First-principles data

Within r2SCAN+rVV10, an ultrathin sheet of Ge<sub>2</sub>Te<sub>3</sub> (space group No. 162) (layer count 2) (remark: doubtful) is found to have a DOS near E<sub>F</sub> (about ±0.2 eV) of 0.347 states/eV per atom.
Within PBEsol, the (010) surface of FeNi5 (space group Cmmm) (5.2 Å film) (remark: doubtful) is found to have a DOS near E<sub>F</sub> (about ±0.2 eV) of 1.103 states/eV per atom and a degree of spin polarisation around E<sub>F</sub> of -54.70 %.
A sheet of Hf3Ta2S2Se8 (space group Cm) (1 layer) was studied in r2SCAN+rVV10, where its DOS near E<sub>F</sub> (about ±0.2 eV) equals 0.321 states/eV per atom.
Within r²SCAN, the GdCd<sub>2</sub> (11-20) surface (space group No. 191) (7.4 Å thin film) is found to have a surface energy γ of 1.07 J/m².
Within PBEsol+D3(BJ), a sheet of Mg2Al2Se3Te2 (space group P-3m1) (1 layer) is found to have a heat of formation of -0.77 eV atom⁻¹.
Within r²SCAN, the ordered Ta<sub>0.5</sub>Nb<sub>0.5</sub>N (10-10) surface (space group No. 189) (14.6 Å thin film) is found to have a workfunction of 4.37 eV.
Within r²SCAN, the Ti<sub>4</sub>NbGe<sub>3</sub> (101) surface (space group No. 140) (6.8 Å thin film) is found to have a workfunction of 3.78 eV.
The (010) surface of LuB2C (space group Pbam) (13.5 Å film) was studied in vdW-DF-C09, where its DOS near E<sub>F</sub> (about ±0.2 eV) equals 0.252 states/eV per atom.
A neutral Mo vacancy (next to 10 Si) in W2Mo2GeSi7 (space group P4mm) (48-atom cell, from the pure elements) was studied in SOGGA (remark: doubtful: it includes the strain energy of another functional's geometry), where its formation enthalpy equals 4.37 eV.
ScNiGa (space group Imma) was studied in r²SCAN, where its mean atomic volume equals 15.0 Å3/atom.
Within r²SCAN, Sc2BiSbO8 (space group Immm) is found to have a polycrystalline shear wave velocity of 3.779 km/s and a θ<sub>D</sub> from elastic constants of 542.9 K.
P substituting for Si (site 2 of 5) in Ti2Si5C7 (space group R3m) (20% P) was studied in SCAN (remark: doubtful: the moment doesn't fit the electron count, so bands are partly filled on this k-mesh), where its theoretical maximum bandgap in the neighbourhood of the Fermi energy equals 0.875 eV and its theoretical electronic gap between occupied and empty levels equals 0.000 eV.
S substituting for O (site 2 of 4) in Ba2MnO3 (space group C2/c) (1 in 12) was studied in PBEsol+U (remark: not the ground state), where its net spin magnetisation per cell equals 20 μB and its maximum local spin moment equals 4.499 μB.
Within HSE06, an ultrathin sheet of InSb<sub>2</sub>S<sub>4</sub>F is found to have an ionization potential (IP) of 6.41 eV.
A neutral O vacancy (next to 4 Cd and 2 Mg) in MgCdO2 (space group Pmmn) (32-atom cell) was studied in SG4, where its theoretical maximum bandgap in the neighbourhood of the Fermi energy equals 1.351 eV and its theoretical electronic gap between occupied and empty levels equals 1.351 eV.
Within HSE06, a (010) slab of thallium(I) fluoride (thickness ~9 Å, In replacing the outermost Tl atoms) is found to have a theoretical direct gap E<sub>g</sub>,dir of 3.126 eV.
The neutral Cu<sub>Si</sub> defect (3-fold site) in CaLa<sub>2</sub>Cu<sub>4</sub>Si<sub>4</sub> (space group No. 71) (33-atom supercell, elemental reference states) was studied in N12 (remark: doubtful: it includes the strain energy of another functional's geometry), where its formation enthalpy equals 1.45 eV.
Within WC, the Ga<sub>Cd</sub> defect in orthorhombic cadmium stannate (1 in every 8 substituted) is found to have a theoretical electronic gap between occupied and empty levels of 0.000 eV.
Na<sub>2</sub>TlPO<sub>4</sub> (space group No. 121) was studied in r2SCAN+D3(BJ), where its electron band mass equals 0.67 m₀.
Within TM, CaPt<sub>2</sub>GaSi (space group No. 129) is found to have a DOS near E<sub>F</sub> (about ±0.2 eV) of 0.560 states/eV per atom.
Within GAM, a neutral Sc vacancy in ScSnO2 (space group R-3m) (28-atom cell) is found to have a DOS near E<sub>F</sub> (about ±0.4 eV) of 0.161 states/eV per atom.
the Nb<sub>3</sub>Pd (010) surface (space group No. 65) (8.7 Å thin film) was studied in HSE06, where its workfunction equals 4.26 eV.
Within HISS, the (010) surface of Sr2AlGeP (space group P21/m) (4.2 Å film) is found to have a theoretical direct gap E<sub>g</sub>,dir of 0.850 eV.
FePSe (space group P21/c) was studied in r²SCAN, where its unit-cell edge length a equals 5.709 Å, its unit cell dimension b equals 5.684 Å, its length of lattice vector c equals 5.768 Å, its density ρ equals 6.357 g/cc, its ⟨d<sub>NN</sub>⟩ equals 2.290 Å and its β angle of the conventional unit cell equals 112.3 deg. Measurements on it find a density of 6.2 g/cm³ (arsenopyrite type, 298 K, X-ray density).
Within r2SCAN+D3(BJ)-ATM, IrPt2AgO6 (space group R3) is found to have a heat of formation of -0.41 eV atom⁻¹.
the α-cristobalite germania (100) surface (space group No. 92) (5.0 Å thin film) was studied in TM, where its ionization potential (IP) equals 8.28 eV.
Within r²SCAN, In substituting for Si in Fe3Si (space group Fm-3m) (12.5% In) is found to have a DOS near E<sub>F</sub> (about ±0.4 eV) of 0.762 states/eV per atom, a degree of spin polarisation around E<sub>F</sub> of -46.38 %, a net spin magnetisation per cell of 54.09 μB and a maximum local spin moment of 2.687 μB.
Sn substituting for Pb in MgPbF6 (space group R-3) (1 in 4) was studied in PBEsol, where its ΔE<sub>sub</sub> equals -3.08 eV.
The neutral Sn<sub>Ca</sub> defect (site 1 of 4) in Ca<sub>7</sub>Sn<sub>2</sub>GeN<sub>2</sub> (space group No. 65) (24-atom supercell) was studied in HSE03, where its DOS near E<sub>F</sub> (about ±0.4 eV) equals 0.162 states/eV per atom.
Within rev-vdW-DF2, Sn substituting for Al in YPd5Al2 (space group Fmmm) (1 in 8) is found to have a DOS near E<sub>F</sub> (about ±0.4 eV) of 0.264 states/eV per atom.
Within r2SCAN+SOC, the Zn<sub>Ga</sub> defect (site 1 of 5) in Ba<sub>2</sub>CuGa<sub>7</sub> (space group No. 21) (1 in every 21 substituted) (remark: doubtful: it includes the strain energy of another functional's geometry) is found to have a ΔE<sub>sub</sub> of 0.29 eV.
Within HSE06, the neutral Vac<sub>Ti</sub> defect (6-fold site) in Ti<sub>2</sub>Te<sub>3</sub> (space group No. 148) (30-atom cell, Te-rich growth conditions) (remark: doubtful: it includes the strain energy of another functional's geometry) is found to have a formation enthalpy of -0.61 eV.